DFT results

At the DFT (r2SCAN) level, V₃Co₄Zn in P4/mmm shows a saturation magnetisation μ_0M_s of 0.61 T and a P(EF) of 95 %.

According to DFT (r2SCAN), NiPt₃ in P4/mmm has a saturation magnetisation μ_0M_s of 0.41 T and a P(EF) of -36 %.

At the DFT (r2SCAN) level, Ra₂EuRhO₆ in Fm3̄m shows a saturation magnetisation μ_0M_s of 0.30 T and a P(EF) of 100 %.

At the r2SCAN+U level, copper cobaltite in I4₁/amd shows a saturation magnetisation μ_0M_s of 0.18 T.

At the DFT (r2SCAN) level, ScFe₁₀Si₂ in Immm shows a saturation magnetisation μ_0M_s of 1.69 T and a P(EF) of -17 %.

At the r2SCAN+U level, Li₆MnFe₂O₆ in C2/m shows a saturation magnetisation μ_0M_s of 0.26 T.

At the DFT (r2SCAN) level, Sc₃TiCo₈ in R3m shows a saturation magnetisation μ_0M_s of 0.58 T and a P(EF) of -45 %.

According to r2SCAN+rVV10, La₃SnN in P6₃/mmc has a saturation magnetisation μ_0M_s of 0.11 T and a P(EF) of -27 %.

According to DFT (r2SCAN), La₂MnSi in Amm2 has a saturation magnetisation μ_0M_s of 0.32 T and a P(EF) of -58 %.

At the DFT (r2SCAN) level, Mn₅Co₆Al in Cmmm shows a saturation magnetisation μ_0M_s of 1.70 T and a P(EF) of 94 %.

According to r2SCAN+rVV10, Cs₃CePu₂Se₆ in C2/m has a saturation magnetisation μ_0M_s of 0.31 T.

According to r2SCAN+rVV10, C14H34B18CoOS4 in P1 has a saturation magnetisation μ_0M_s of 0.017 T.

At the DFT (r2SCAN) level, CrFe₅Al₆ in Cmmm shows a saturation magnetisation μ_0M_s of 0.00 T and a P(EF) of 17 %.

According to DFT (r2SCAN), Mn₄NiIrAl₂ in P4̄m2 has a saturation magnetisation μ_0M_s of 0.15 T and a P(EF) of -9 %.

According to DFT (r2SCAN), AlB2-type gadolinium diboride has a saturation magnetisation μ_0M_s of 2.31 T and a P(EF) of -37 %.

At the DFT (r2SCAN) level, Cr₃MnIr₁₂ in P4/mmm shows a saturation magnetisation μ_0M_s of 0.33 T and a P(EF) of 44 %.

According to DFT (r2SCAN), RbMnBeAs₂ in I4̄m2 has a saturation magnetisation μ_0M_s of 0.41 T and a P(EF) of 100 %.

According to DFT (r2SCAN), La₂MgIn₂ in C2/m has a saturation magnetisation μ_0M_s of 0.039 T and a P(EF) of 7 %.

According to r2SCAN+U, Rb₃Tl₃PuBr₈ in R3̄m has a saturation magnetisation μ_0M_s of 0.11 T.

At the r2SCAN+U level, Bi₂NiCrO₆ in P2₁/c shows a saturation magnetisation μ_0M_s of 0.40 T and a P(EF) of 100 %.

At the DFT (r2SCAN) level, ZrMn6Fe6 in Cm shows a saturation magnetisation μ_0M_s of 1.28 T and a P(EF) of -8 %.

At the DFT (r2SCAN) level, europium calcium oxoborate in Cm shows a saturation magnetisation μ_0M_s of 0.31 T.

According to r2SCAN+U, CuRu2O6 in P42/mnm has a saturation magnetisation μ_0M_s of 0.054 T and a P(EF) of 26 %.

At the r2SCAN+rVV10 level, LiPaBr₄ in C2/m shows a saturation magnetisation μ_0M_s of 0.13 T.